K2NaLiTe2 in P-4m2 was studied in r²SCAN, where its computed band gap equals 2.94 eV.